| crystal | case | functional | remark | result |
|---|---|---|---|---|
| t-phase (P42/nmc) Hf₀.₅Zr₀.₅O₂ with Y dopants on 6.25% of cation sites and both compensating (1.56%) and uncompensated (3.12%) vacancies on the O sublattice | cell and ions relaxed to zero stress, single Hf₁₅Zr₁₅Y₂O₆₁ SQS cell | r2SCAN+rVV10 | - | ECN of Y 7.7; average bond length of Y 2.318 Å; ECN of Hf 6.5; average bond length of Hf 2.138 Å; ECN of Zr 6.6; average bond length of Zr 2.155 Å |
| antipolar orthorhombic Pbca Hf₀.₅Zr₀.₅O₂ with an yttrium cation fraction of 6.25% and a compensating oxygen-vacancy concentration of 1.56% of O sites | in-plane cell vectors of the polar phase's (001) plane scaled by +3% biaxial strain, own orientation of lowest energy, one special quasi-random Hf₁₅Zr₁₅Y₂O₆₃ cell | r2SCAN+rVV10 | - | ECN of Y 6.4; average bond length of Y 2.280 Å; ECN of Hf 6.7; average bond length of Hf 2.152 Å; ECN of Zr 6.6; average bond length of Zr 2.164 Å |
| Hf₀.₅Zr₀.₅O₂ in the polar orthorhombic Pca2_1 structure with Y replacing 12.5% and Ce replacing 6.25% of the cations, charge-balanced by vacancies on 3.12% of the O sites | cell and ions relaxed to zero stress, single Hf₁₃Zr₁₃Y₄Ce₂O₆₂ SQS cell | r2SCAN+rVV10 | the polar phase is strongly distorted; a more distorted form of the stress-free polar phase is lower | ECN of Y 7.0; average bond length of Y 2.304 Å; ECN of Hf 6.6; average bond length of Hf 2.134 Å; ECN of Zr 6.4; average bond length of Zr 2.137 Å |
| anatase TiO2 with 2 Y for Ti and 1 Mo for Ti in 8 formula units | lowest arrangement found, stress-free, space group P1 | r2SCAN+rVV10 | not checked against measurements; the anatase cell is partly reconstructed | ECoN(Y) 6.6; largest deviation of Y from its ideal lattice site 0.75 Å; average Mo bond length 1.841 Å; minimum bond length around Mo 1.799 Å; ECoN(Mo) 4.9; largest deviation of Mo from its ideal lattice site 0.79 Å |
| polar orthorhombic ZrO₂ (space group 29) with cation-site Y at 12.5% and compensating O vacancies on 3.12% of the O sublattice | film orientation (001), +2% biaxial strain, Zr₂₈Y₄O₆₂ simulation cell, one quasi-random structure | r2SCAN+rVV10 | a more distorted form of the stress-free polar phase is lower | ECN of Y 6.8; average bond length of Y 2.314 Å; ECN of Zr 6.4; average bond length of Zr 2.148 Å; ECN of O 3.3; average bond length of O 2.161 Å |
| Y-substituted BaTiO₃ perovskite (2 Y replacing Ti, 1 O vacancy, 8-f.u. cell) | most stable of the configurations tested, unstressed, P1 space group | r2SCAN+rVV10 | not checked against measurements | ECoN(Y) 5.9; largest deviation of Y from its ideal lattice site 0.08 Å; average Ti bond length 1.900 Å; minimum bond length around Ti 1.815 Å; ECoN(Ti) 4.5; largest deviation of Ti from its ideal lattice site 0.28 Å |
| ZrO₂ in the polar orthorhombic Pca2_1 structure with Y replacing 6.25% and Ga replacing 6.25% of the cations, charge-balanced by vacancies on 3.12% of the O sites | cell and ions relaxed to zero stress, single Zr₂₈Y₂Ga₂O₆₂ SQS cell | r2SCAN+rVV10 | - | ECN of Y 6.8; average bond length of Y 2.282 Å; ECN of Zr 6.5; average bond length of Zr 2.136 Å; ECN of Ga 5.0; average bond length of Ga 1.968 Å |
| t-phase (P42/nmc) ZrO₂ with Y dopants on 6.25% of cation sites and both compensating (1.56%) and uncompensated (1.56%) vacancies on the O sublattice | cell and ions relaxed to zero stress, single Zr₃₀Y₂O₆₂ SQS cell | r2SCAN+rVV10 | - | ECN of Y 7.8; average bond length of Y 2.317 Å; ECN of Zr 6.7; average bond length of Zr 2.157 Å; ECN of O 3.4; average bond length of O 2.165 Å |
| (Y, Nb):HfO₂, antipolar orthorhombic Pbca, Y/(all cations) = 12.5%, Nb/(all cations) = 12.5% | cell and ions relaxed to zero stress, single Hf₂₄Y₄Nb₄O₆₄ SQS cell | r2SCAN+rVV10 | - | ECN of Y 6.8; average bond length of Y 2.254 Å; ECN of Hf 6.8; average bond length of Hf 2.135 Å; ECN of Nb 6.6; average bond length of Nb 2.047 Å |
| tetragonal Hf₀.₅Zr₀.₅O₂ in P42/nmc with Y at 6.25% and Sc at 6.25% of the cation sites and O vacancies at 3.12% of the O sites for charge neutrality | cell and ions relaxed to zero stress, single Hf₁₄Zr₁₄Y₂Sc₂O₆₂ SQS cell | r2SCAN+rVV10 | - | ECN of Y 7.8; average bond length of Y 2.313 Å; ECN of Hf 6.7; average bond length of Hf 2.135 Å; ECN of Zr 6.8; average bond length of Zr 2.161 Å |
| polar orthorhombic Hf₀.₅Zr₀.₅O₂ (space group 29) with cation-site Y at 12.5% and compensating O vacancies on 3.12% of the O sublattice | film orientation (001), 0% biaxial strain, Hf₁₄Zr₁₄Y₄O₆₂ simulation cell, one quasi-random structure | r2SCAN+rVV10 | - | ECN of Y 6.8; average bond length of Y 2.287 Å; ECN of Hf 6.5; average bond length of Hf 2.121 Å; ECN of Zr 6.6; average bond length of Zr 2.143 Å |
| polar orthorhombic (Pca21) HfO2 with Y on 6.25% of the cation sites and Ta on 6.25% of the cation sites | (001) film at +2% biaxial strain, one quasi-random Hf28Y2Ta2O64 cell | r2SCAN+rVV10 | - | ECN of Y 6.7; average bond length of Y 2.277 Å; ECN of Hf 6.6; average bond length of Hf 2.143 Å; ECN of Ta 6.3; average bond length of Ta 2.046 Å |
| polar orthorhombic (Pca21) ZrO2 with Y on 6.25% of the cation sites, Ti on 3.12% of the cation sites and compensating vacancies on 1.56% of the O sites | stress-free, one quasi-random Zr29Y2TiO63 cell | r2SCAN+rVV10 | - | ECN of Y 6.8; average bond length of Y 2.272 Å; ECN of Zr 6.7; average bond length of Zr 2.144 Å; ECN of Ti 5.6; average bond length of Ti 1.986 Å |
| Y-doped tetragonal (P42/nmc) HfO₂ with Y on 6.25% of cation sites and compensating vacancies on 1.56% of O sites | in-plane cell vectors of the polar phase's (001) plane scaled by +1% biaxial strain, own orientation of lowest energy, one special quasi-random Hf₃₀Y₂O₆₃ cell | r2SCAN+rVV10 | the tetragonal cell is distorted, and is tetragonal only on average | ECN of Y 7.5; average bond length of Y 2.321 Å; ECN of Hf 6.3; average bond length of Hf 2.119 Å; ECN of O 3.2; average bond length of O 2.128 Å |
| polar orthorhombic ZrO₂ (space group 29) with cation-site Y at 6.25% and compensating O vacancies on 1.56% of the O sublattice | film orientation (001), -2% biaxial strain, Zr₃₀Y₂O₆₃ simulation cell, one quasi-random structure | r2SCAN+rVV10 | - | ECN of Y 6.4; average bond length of Y 2.244 Å; ECN of Zr 6.7; average bond length of Zr 2.129 Å; ECN of O 3.4; average bond length of O 2.132 Å |
| polar orthorhombic (Pca21) ZrO2 with Y on 6.25% of the cation sites and Nb on 6.25% of the cation sites | clamped to the polar phase's (001) plane at -2% biaxial strain, in its own lowest orientation, one quasi-random Zr28Y2Nb2O64 cell | r2SCAN+rVV10 | - | ECN of Y 6.8; average bond length of Y 2.260 Å; ECN of Zr 6.7; average bond length of Zr 2.144 Å; ECN of Nb 6.4; average bond length of Nb 2.041 Å |
| t-phase (P42/nmc) HfO₂ with Y dopants on 6.25% of cation sites and both compensating (1.56%) and uncompensated (1.56%) vacancies on the O sublattice | cell and ions relaxed to zero stress, single Hf₃₀Y₂O₆₂ SQS cell | r2SCAN+rVV10 | the tetragonal cell is distorted, and is tetragonal only on average; the atoms moved further after the cell was relaxed, which leaves some stress | ECN of Y 7.6; average bond length of Y 2.314 Å; ECN of Hf 6.5; average bond length of Hf 2.129 Å; ECN of O 3.4; average bond length of O 2.138 Å |
| tetragonal P42/nmc Hf₀.₅Zr₀.₅O₂ co-doped with Y on 3.12% of cation sites and H on 1.56% of anion sites | cell and ions relaxed to zero stress, single Zr₁₆Hf₁₅YO₆₃H SQS cell | r2SCAN+rVV10 | - | ECN of Y 7.6; average bond length of Y 2.269 Å; ECN of Hf 6.6; average bond length of Hf 2.138 Å; ECN of Zr 6.7; average bond length of Zr 2.155 Å |
| Hf₀.₅Zr₀.₅O₂ in the polar orthorhombic Pca2_1 structure with Y replacing 3.12% and Gd replacing 3.12% of the cations, charge-balanced by vacancies on 1.56% of the O sites | cell and ions relaxed to zero stress, single Hf₁₅Zr₁₅YGdO₆₃ SQS cell | r2SCAN+rVV10 | - | ECN of Y 6.7; average bond length of Y 2.266 Å; ECN of Hf 6.7; average bond length of Hf 2.131 Å; ECN of Zr 6.6; average bond length of Zr 2.142 Å |
| tetragonal (P42/nmc) ZrO2 with Y on 12.5% of the cation sites and Ta on 12.5% of the cation sites | stress-free, one quasi-random Zr24Y4Ta4O64 cell | r2SCAN+rVV10 | - | ECN of Y 7.8; average bond length of Y 2.314 Å; ECN of Zr 6.8; average bond length of Zr 2.157 Å; ECN of Ta 4.8; average bond length of Ta 1.948 Å |
| tetragonal HfO₂ in P42/nmc with Y at 6.25% and Ti at 3.12% of the cation sites and O vacancies at 1.56% of the O sites for charge neutrality | cell and ions relaxed to zero stress, single Hf₂₉Y₂TiO₆₃ SQS cell | r2SCAN+rVV10 | - | ECN of Y 7.7; average bond length of Y 2.316 Å; ECN of Hf 6.7; average bond length of Hf 2.137 Å; ECN of Ti 4.4; average bond length of Ti 1.887 Å |
| t-phase Hf₀.₅Zr₀.₅O₂ (space group P42/nmc) with 6.25 cation% Y and 6.25 cation% Ta | in-plane cell vectors of the polar phase's (001) plane scaled by -2% biaxial strain, own orientation of lowest energy, one special quasi-random Hf₁₄Zr₁₄Y₂Ta₂O₆₄ cell | r2SCAN+rVV10 | - | ECN of Y 7.7; average bond length of Y 2.301 Å; ECN of Hf 6.6; average bond length of Hf 2.130 Å; ECN of Zr 6.7; average bond length of Zr 2.148 Å |
| Y-Nb co-doped m-HfO₂ (P21/c), 6.25 cat% Y and 6.25 cat% Nb | cell and ions relaxed to zero stress, single Hf₂₈Y₂Nb₂O₆₄ SQS cell | r2SCAN+rVV10 | - | ECN of Y 6.7; average bond length of Y 2.246 Å; ECN of Hf 6.7; average bond length of Hf 2.127 Å; ECN of Nb 6.5; average bond length of Nb 2.043 Å |
| t-phase ZrO₂ (space group P42/nmc) with 6.25 cation% Y and 6.25 cation% Ta | in-plane cell vectors of the polar phase's (001) plane scaled by -2% biaxial strain, own orientation of lowest energy, one special quasi-random Zr₂₈Y₂Ta₂O₆₄ cell | r2SCAN+rVV10 | - | ECN of Y 7.8; average bond length of Y 2.304 Å; ECN of Zr 6.7; average bond length of Zr 2.148 Å; ECN of Ta 4.6; average bond length of Ta 1.941 Å |
| Y-P co-doped m-Hf₀.₅Zr₀.₅O₂ (P21/c), 9.38 cat% Y and 9.38 cat% P | cell and ions relaxed to zero stress, single Hf₁₃Zr₁₃Y₃P₃O₆₄ SQS cell | r2SCAN+rVV10 | a more distorted form of the stress-free monoclinic phase is lower | ECN of Y 6.3; average bond length of Y 2.235 Å; ECN of Hf 6.1; average bond length of Hf 2.104 Å; ECN of Zr 6.5; average bond length of Zr 2.130 Å |
| cation-codoped polar orthorhombic Hf₀.₅Zr₀.₅O₂ containing Y (12.5% of cation sites) and W (6.25% of cation sites) | cell and ions relaxed to zero stress, single Hf₁₃Zr₁₃Y₄W₂O₆₄ SQS cell | r2SCAN+rVV10 | - | ECN of Y 6.7; average bond length of Y 2.264 Å; ECN of Hf 6.6; average bond length of Hf 2.130 Å; ECN of Zr 6.6; average bond length of Zr 2.141 Å |
| Y-V co-doped m-ZrO₂ (P21/c), 3.12 cat% Y and 3.12 cat% V | cell and ions relaxed to zero stress, single Zr₃₀YVO₆₄ SQS cell | r2SCAN+rVV10 | - | ECN of Y 6.8; average bond length of Y 2.251 Å; ECN of Zr 6.6; average bond length of Zr 2.139 Å; ECN of V 4.4; average bond length of V 1.831 Å |
| Y-doped m-HfO₂ (space group P21/c), 6.25 cat.% Y, with 1.56% compensating and 3.12% uncompensated vacancies on the O sites | cell and ions relaxed to zero stress, single Hf₃₀Y₂O₆₁ SQS cell | r2SCAN+rVV10 | - | ECN of Y 6.3; average bond length of Y 2.239 Å; ECN of Hf 6.4; average bond length of Hf 2.120 Å; ECN of O 3.4; average bond length of O 2.127 Å |
| antipolar orthorhombic (Pbca) HfO2 with Y on 6.25% of the cation sites, Ce on 3.12% of the cation sites and compensating vacancies on 1.56% of the O sites | stress-free, one quasi-random Hf29Y2CeO63 cell | r2SCAN+rVV10 | - | ECN of Y 6.9; average bond length of Y 2.273 Å; ECN of Hf 6.7; average bond length of Hf 2.132 Å; ECN of Ce 6.5; average bond length of Ce 2.275 Å |
| monoclinic Hf₀.₅Zr₀.₅O₂, space group P21/c, doped with yttrium (12.5% of cation sites) and containing 3.12% compensating oxygen vacancies | cell and ions relaxed to zero stress, single Hf₁₄Zr₁₄Y₄O₆₂ SQS cell | r2SCAN+rVV10 | - | ECN of Y 6.6; average bond length of Y 2.275 Å; ECN of Hf 6.5; average bond length of Hf 2.119 Å; ECN of Zr 6.6; average bond length of Zr 2.137 Å |
| monoclinic (P21/c) Hf0.5Zr0.5O2 with Y on 12.5% of the cation sites and Nb on 12.5% of the cation sites | stress-free, one quasi-random Hf12Zr12Y4Nb4O64 cell | r2SCAN+rVV10 | - | ECN of Y 6.7; average bond length of Y 2.246 Å; ECN of Hf 6.7; average bond length of Hf 2.131 Å; ECN of Zr 6.7; average bond length of Zr 2.140 Å |
| rutile TiO₂ supercell (16 formula units) containing 1 oxygen vacancy and 2 Y substituting for Ti | most stable of the configurations tested, unstressed, P1 space group | r2SCAN+rVV10 | not checked against measurements; the rutile cell is partly reconstructed; the rutile cell can't hold a distortion that may lower it | ECoN(Y) 6; largest deviation of Y from its ideal lattice site 0.30 Å; largest deviation of O from its ideal lattice site 0.41 Å |